Within r2SCAN meta-GGA, orthorhombic AlGaPdRu (Pmmm) is found to have an ε2^inter(3 eV) of 11 and an ε2^inter(5 eV) of 7.3.
Within r²SCAN + SOC, SrAs3 (C2/m) is found to have a magnitude of the valence-band spin splitting of 0.00 meV, a valence-band spin-splitting coefficient α of 0.00 eV Å, a spin-splitting energy ΔE (CB) of 0.00 meV and a SOC-induced spin-splitting parameter α (conduction band) of 0.00 eV Å.
rhombohedral CuRh4Ge2 (R-3m) was studied in r2SCAN meta-GGA, where its absolute value of the nuclear quadrupole coupling constant of germanium equals 3.22 MHz and its highest nuclear quadrupole resonance frequency of germanium equals 0.537 MHz.
Within r2SCAN meta-GGA, tetragonal Al2Pd5Ta (I4/mmm) is found to have an enthalpy of formation of -0.64 eV/atom.
Within r2SCAN meta-GGA, B2 BePd is found to have a ρ_calc of 8.62 g/cc. Experiment gives BePd (Pm-3m) a density of 8.54 g/cm³ (X-ray density).
Within r2SCAN meta-GGA, tetragonal Al5NiCa (P4/mmm) is found to have a bare intraband plasma frequency ħω_p of 5.13 eV, a lowest principal unscreened plasma frequency of 3.87 eV, an energy of the lowest plasmon mode of 15.28 eV, a −Re(ε)/Im(ε) at a wavelength of 633 nm of 0.05, a solar energy absorption of an opaque layer of 39 % and a T_lum (film thickness 10 nm) of 17 %.
Within r2SCAN meta-GGA, rhombohedral NpLi2NaCl6 (R3) is found to have an E_hull of 44 meV per atom, a cohesive energy (E_coh) of 3.84 eV/atom, a ρ_calc of 3.39 g/cc and an E_form (SOC) of -2.182 eV/atom.
Within r²SCAN+U, CeLuO3 (Pnma) is found to have a DOS effective mass md* of the conduction band of 6.6 m0, an effective density of states in the conduction band at 300 K of 4.3e+20 cm^-3, an energy of the next same-spin conduction band above the lowest conduction band of 0.00 eV, an energy of the opposite-spin conduction band minimum above the CBM of 0.58 eV, a valence band DOS mass of 35 m0 and an effective density of states in the valence band at 300 K of 5.1e+21 cm^-3.